Calculated properties

According to r2SCAN with spin–orbit coupling, Na2HfWO6 [R-3] has a valence spin splitting of 0.00 meV, a valence spin splitting coefficient α of 0.00 eV Å, a conduction spin splitting of 0.00 meV and a conduction spin splitting coefficient α of 0.00 eV Å.